{"compound": "RbAu5", "space_group": "P6/mmm", "method": "r2SCAN", "electrons per atom (filled shells, Rb 4p)": 6.0, "band centre from the Fermi level (filled shells, Rb 4p) [eV]": -11.61, "electrons per atom (filled shells, Au 5d)": 9.8, "band centre from the Fermi level (filled shells, Au 5d) [eV]": -4.27}
{"compound": "V3SBr4Cl3", "space_group": "Cm", "method": "r²SCAN+U+rVV10", "electrons per atom (filled shells, Cl 3p)": 5.4, "band centre from the valence band top (filled shells, Cl 3p) [eV]": -3.12}
{"compound": "Pd4Cu5Si", "space_group": "P-1", "method": "r2SCAN", "electrons per atom (filled shells, Pd 4d)": 9.4, "band centre from the Fermi level (filled shells, Pd 4d) [eV]": -3.39, "electrons per atom (filled shells, Cu 3d)": 9.8, "band centre from the Fermi level (filled shells, Cu 3d) [eV]": -2.63, "electrons per atom (filled shells, Si 3p)": 2.8, "band centre from the Fermi level (filled shells, Si 3p) [eV]": -4.76}
{"compound": "BiCuTeO6", "space_group": "P42nm", "method": "r²SCAN+U", "electrons per atom (filled shells, Te 5s)": 0.7, "band centre from the Fermi level (filled shells, Te 5s) [eV]": -10.87, "electrons per atom (filled shells, Te 5p)": 1.3, "band centre from the Fermi level (filled shells, Te 5p) [eV]": -6.60, "electrons per atom (filled shells, O 2p)": 5.0, "band centre from the Fermi level (filled shells, O 2p) [eV]": -3.75}
{"compound": "Ca2Zn6In", "space_group": "P-3m1", "method": "r2SCAN", "electrons per atom (filled shells, Zn 3d)": 10, "band centre from the Fermi level (filled shells, Zn 3d) [eV]": -7.56, "electrons per atom (filled shells, In 5s)": 1.6, "band centre from the Fermi level (filled shells, In 5s) [eV]": -5.86, "electrons per atom (filled shells, In 5p)": 3.7, "band centre from the Fermi level (filled shells, In 5p) [eV]": -2.47}
{"compound": "Fe3Ir4Al8", "space_group": "Pm-3m", "method": "r2SCAN", "electrons per atom (filled shells, Fe 3d)": 7.1, "band centre from the Fermi level (filled shells, Fe 3d) [eV]": -1.29, "electrons per atom (filled shells, Ir 5d)": 8.3, "band centre from the Fermi level (filled shells, Ir 5d) [eV]": -3.35, "electrons per atom (filled shells, Al 3p)": 2.1, "band centre from the Fermi level (filled shells, Al 3p) [eV]": -4.27}
{"compound": "NiCu3", "space_group": "P63/mmc", "method": "r2SCAN", "electrons per atom (filled shells, Ni 3d)": 9.0, "band centre from the Fermi level (filled shells, Ni 3d) [eV]": -1.30, "electrons per atom (filled shells, Cu 3d)": 9.8, "band centre from the Fermi level (filled shells, Cu 3d) [eV]": -2.92}
{"compound": "Hf2NiPdCu2Ga2", "space_group": "P-4m2", "method": "r2SCAN", "electrons per atom (filled shells, Hf 5d)": 3.2, "band centre from the Fermi level (filled shells, Hf 5d) [eV]": -2.85, "electrons per atom (filled shells, Ni 3d)": 8.8, "band centre from the Fermi level (filled shells, Ni 3d) [eV]": -2.06, "electrons per atom (filled shells, Pd 4d)": 9.2, "band centre from the Fermi level (filled shells, Pd 4d) [eV]": -3.92}
{"compound": "Cu2VO5", "space_group": "Pnnm", "method": "r2SCAN", "electrons per atom (filled shells, Cu 3d)": 9.1, "band centre from the valence band top (filled shells, Cu 3d) [eV]": -2.59, "electrons per atom (filled shells, V 3d)": 2.9, "band centre from the valence band top (filled shells, V 3d) [eV]": -3.73, "electrons per atom (filled shells, O 2p)": 4.9, "band centre from the valence band top (filled shells, O 2p) [eV]": -3.32}
{"compound": "CaAl2Si2O7(OH)2·H2O", "space_group": "Pnma", "method": "r2SCAN", "electrons per atom (filled shells, Al 3p)": 0.7, "band centre from the valence band top (filled shells, Al 3p) [eV]": -4.13, "electrons per atom (filled shells, H 1s)": 0.4, "band centre from the valence band top (filled shells, H 1s) [eV]": -6.55, "electrons per atom (filled shells, Si 3p)": 0.9, "band centre from the valence band top (filled shells, Si 3p) [eV]": -4.33}
{"compound": "Sr2ZnAs2", "space_group": "Ibam", "method": "r²SCAN+rVV10", "electrons per atom (filled shells, Zn 3d)": 10, "band centre from the valence band top (filled shells, Zn 3d) [eV]": -7.23, "electrons per atom (filled shells, As 4s)": 1.8, "band centre from the valence band top (filled shells, As 4s) [eV]": -10.17, "electrons per atom (filled shells, As 4p)": 4.9, "band centre from the valence band top (filled shells, As 4p) [eV]": -1.83}
{"compound": "Co5Zn2GeB2", "space_group": "P4/mbm", "method": "r2SCAN", "electrons per atom (filled shells, Ge 4p)": 3.1, "band centre from the Fermi level (filled shells, Ge 4p) [eV]": -4.82, "electrons per atom (filled shells, B 2p)": 2.8, "band centre from the Fermi level (filled shells, B 2p) [eV]": -4.85}
{"compound": "Rb3Zn2CoF9", "space_group": "P-3m1", "method": "r²SCAN+U", "electrons per atom (filled shells, F 2p)": 5.8, "band centre from the valence band top (filled shells, F 2p) [eV]": -3.22}
{"compound": "Ti4GeSbN2", "space_group": "P-6m2", "method": "r2SCAN", "electrons per atom (filled shells, Sb 5s)": 1.6, "band centre from the Fermi level (filled shells, Sb 5s) [eV]": -10.36, "electrons per atom (filled shells, Sb 5p)": 3.5, "band centre from the Fermi level (filled shells, Sb 5p) [eV]": -4.14, "electrons per atom (filled shells, N 2p)": 4.1, "band centre from the Fermi level (filled shells, N 2p) [eV]": -5.54}
{"compound": "K2UO2F4", "space_group": "C2/m", "method": "r2SCAN", "electrons per atom (filled shells, O 2p)": 4.4, "band centre from the valence band top (filled shells, O 2p) [eV]": -1.76, "electrons per atom (filled shells, F 2p)": 5.5, "band centre from the valence band top (filled shells, F 2p) [eV]": -2.35}
{"compound": "BiCoIrO6", "space_group": "P42nm", "method": "r²SCAN+U", "electrons per atom (filled shells, Ir 5d)": 6.3, "band centre from the valence band top (filled shells, Ir 5d) [eV]": -4.28, "electrons per atom (filled shells, O 2p)": 4.9, "band centre from the valence band top (filled shells, O 2p) [eV]": -3.61}
{"compound": "Mg17AgAl11", "space_group": "Cm", "method": "r2SCAN", "electrons per atom (filled shells, Ag 4d)": 9.8, "band centre from the Fermi level (filled shells, Ag 4d) [eV]": -5.74, "electrons per atom (filled shells, Al 3p)": 3.1, "band centre from the Fermi level (filled shells, Al 3p) [eV]": -3.18}
{"compound": "Cu2Au2Ga", "space_group": "C2/c", "method": "r2SCAN", "electrons per atom (filled shells, Ga 4p)": 2.7, "band centre from the Fermi level (filled shells, Ga 4p) [eV]": -4.37}
{"compound": "Hf2ZrPd4As4", "space_group": "Pm", "method": "r2SCAN", "electrons per atom (filled shells, Hf 5d)": 3.0, "band centre from the Fermi level (filled shells, Hf 5d) [eV]": -3.18, "electrons per atom (filled shells, Zr 4d)": 3.1, "band centre from the Fermi level (filled shells, Zr 4d) [eV]": -3.01, "electrons per atom (filled shells, Pd 4d)": 9.2, "band centre from the Fermi level (filled shells, Pd 4d) [eV]": -3.72}
{"compound": "GeSb4Se4", "space_group": "P-3m1", "method": "r²SCAN+rVV10", "electrons per atom (filled shells, Ge 4s)": 1.9, "band centre from the Fermi level (filled shells, Ge 4s) [eV]": -7.60, "electrons per atom (filled shells, Ge 4p)": 1.9, "electrons per atom (filled shells, Sb 5s)": 1.9, "band centre from the Fermi level (filled shells, Sb 5s) [eV]": -9.09, "electrons per atom (filled shells, Sb 5p)": 2.8}
{"compound": "TlCuPdF5", "space_group": "Imma", "method": "r²SCAN+U", "electrons per atom (filled shells, Pd 4d)": 8.4, "band centre from the valence band top (filled shells, Pd 4d) [eV]": -2.32, "electrons per atom (filled shells, F 2p)": 5.6, "band centre from the valence band top (filled shells, F 2p) [eV]": -5.19}
{"compound": "Hg2SnS2Br2", "space_group": "P21/c", "method": "r²SCAN+rVV10", "electrons per atom (filled shells, Hg 5d)": 9.9, "band centre from the valence band top (filled shells, Hg 5d) [eV]": -6.67, "electrons per atom (filled shells, Sn 5s)": 1.9, "band centre from the valence band top (filled shells, Sn 5s) [eV]": -5.00, "electrons per atom (filled shells, Sn 5p)": 1.5, "electrons per atom (filled shells, S 3p)": 4.8}
{"compound": "VRh2Pt6", "space_group": "C2/m", "method": "r2SCAN", "electrons per atom (filled shells, V 3d)": 3.7, "band centre from the Fermi level (filled shells, V 3d) [eV]": -2.53, "electrons per atom (filled shells, Rh 4d)": 8.2, "band centre from the Fermi level (filled shells, Rh 4d) [eV]": -2.82, "electrons per atom (filled shells, Pt 5d)": 8.9, "band centre from the Fermi level (filled shells, Pt 5d) [eV]": -3.78}
{"compound": "Tm2Te4O11", "space_group": "C2/c", "method": "r2SCAN", "electrons per atom (filled shells, Tm 5d)": 1.1, "band centre from the valence band top (filled shells, Tm 5d) [eV]": -3.44, "electrons per atom (filled shells, Te 5s)": 1.3, "band centre from the valence band top (filled shells, Te 5s) [eV]": -8.12, "electrons per atom (filled shells, Te 5p)": 1.9, "band centre from the valence band top (filled shells, Te 5p) [eV]": -4.35}